DFT results

compound & method & remark & result \\
\hline
Al(111) on Li2O(111) (antifluorite structure) & r2SCAN+rVV10 & this method failed its lab check & interfacial work of separation 0.40 J m-2; interfacial work of adhesion (bounded above by 2γ of the metal) 0.40 J m-2; wetting angle θ 128 deg \\
cubic HoTl (110)/cubic V (110) & r2SCAN+rVV10 & - & interfacial work of separation 2.96 J m-2; shortest distance across the interface 2.74 Å; Φ(HoTl) − Φ(V) -1.14 eV \\
tetragonal Zr2Ni (101)/tetragonal TaRu (110) & r2SCAN+rVV10 & - & interfacial work of separation 4.54 J m-2; shortest distance across the interface 2.53 Å; Φ(Zr2Ni) − Φ(TaRu) -1.20 eV \\
Pm-3m Ti3AlN(100) on Pm-3m ZrRh3(100) & r2SCAN+rVV10 & - & interfacial work of separation 6.38 J m-2; shortest distance across the interface 2.55 Å; Φ(Ti3AlN) − Φ(ZrRh3) -0.43 eV \\
LaOCl (001)–Cu (111) interface & r2SCAN+rVV10 & this method failed a lab check: a work of adhesion's change between two substrates & interfacial work of separation 0.45 J m-2; interfacial work of adhesion (bounded above by 2γ of the metal) 0.45 J m-2; wetting angle θ 139 deg \\
cubic InAs (111)A/orthorhombic MgB4 (100) & r2SCAN+rVV10 & - & interfacial work of separation 0.82 J m-2; shortest distance across the interface 2.64 Å \\
cubic Pt (110)/tetragonal CuInS2 (110) & r2SCAN+rVV10 & this method failed a lab check: work of separation & interfacial work of separation 2.35 J m-2 \\
tetragonal Nb5Se4 (100)/rhombohedral PdCoO2 (01-12) & r2SCAN+rVV10 & - & interfacial work of separation 0.99 J m-2; shortest distance across the interface 2.06 Å; Φ(Nb5Se4) − Φ(PdCoO2) -0.95 eV \\
Fm-3m ZrB12(100) on P6/mmm YSi2(10-11) & r2SCAN+rVV10 & - & interfacial work of separation 2.63 J m-2; shortest distance across the interface 1.96 Å; Φ(ZrB12) − Φ(YSi2) 0.72 eV \\
orthorhombic Cu3Sn (100)/hexagonal NbSi2 (0001) & r2SCAN+rVV10 & - & interfacial work of separation 2.96 J m-2; shortest distance across the interface 2.32 Å; Φ(Cu3Sn) − Φ(NbSi2) 0.66 eV \\
tetragonal ZrSiS (001)/monoclinic Y2MoO6 (100) & r2SCAN+rVV10 & this method failed a lab check: work of separation & interfacial work of separation 0.60 J m-2 \\
tetragonal Zr3GeO8 (101)/rhombohedral Ba3V2O8 (01-12) & r2SCAN+rVV10 & - & interfacial work of separation 1.56 J m-2; shortest distance across the interface 2.10 Å; interface dipole 1.17 eV \\
orthorhombic ScGe2 (010)/hexagonal WC (10-10) & r2SCAN+rVV10 & - & interfacial work of separation 3.21 J m-2; shortest distance across the interface 1.97 Å; Φ(ScGe2) − Φ(WC) -0.42 eV \\
cubic Rh (110)/trigonal Te (10-10) & r2SCAN+rVV10 & this method failed a lab check: work of separation & interfacial work of separation 2.90 J m-2 \\
orthorhombic YSi (010)/trigonal CuScS2 (11-20) & r2SCAN+rVV10 & this method failed a lab check: work of separation & interfacial work of separation 1.32 J m-2 \\
Mo-ended SrMoO3 (001)–CuPd (110) interface & r2SCAN+rVV10 & - & interfacial work of separation 1.92 J m-2; interfacial work of adhesion (bounded above by 2γ of the metal) 1.92 J m-2; wetting angle θ 91 deg; interlayer distance at the interface 2.34 Å \\
tetragonal SrZnF4 (001)/tetragonal ZrO2 (100) & r2SCAN+rVV10 & - & interfacial work of separation 1.49 J m-2; shortest distance across the interface 2.18 Å; interface dipole -0.21 eV \\
C54-structured TiSi2 (111)–Cd (0001) interface & r2SCAN+rVV10 & - & interfacial work of separation 0.94 J m-2; interfacial work of adhesion (bounded above by 2γ of the metal) 0.92 J m-2; wetting angle θ 0 deg; interlayer distance at the interface 2.25 Å \\
R-3 CaSnO3(01-12) on C2/m Al2O3(100) & r2SCAN+rVV10 & - & interfacial work of separation 1.56 J m-2; shortest distance across the interface 1.89 Å; interface dipole -1.37 eV \\
trigonal La2O3 (0001)/rhombohedral KLaTe2 (10-14) & r2SCAN+rVV10 & - & interfacial work of separation 0.87 J m-2; shortest distance across the interface 2.15 Å; interface dipole -0.65 eV \\
cubic NdSb (100)/cubic CdS (110) & r2SCAN+rVV10 & this method failed a lab check: work of separation & interfacial work of separation 0.61 J m-2 \\
Pmmn Ag3Sn(100) on P6/mmm LaCu2(10-11) & r2SCAN+rVV10 & - & interfacial work of separation 1.93 J m-2; shortest distance across the interface 2.56 Å; Φ(Ag3Sn) − Φ(LaCu2) 1.39 eV \\
rhombohedral Bi2GeTe4 (0001)/orthorhombic Cu3PSe4 (010) & r2SCAN+rVV10 & - & interfacial work of separation 0.29 J m-2; shortest distance across the interface 3.52 Å; interface dipole -0.01 eV \\
VB (101)–Al (111) interface & r2SCAN+rVV10 & - & interfacial work of separation 3.37 J m-2; interfacial work of adhesion (bounded above by 2γ of the metal) 2.06 J m-2; wetting angle θ 0 deg; interlayer distance at the interface 1.62 Å \\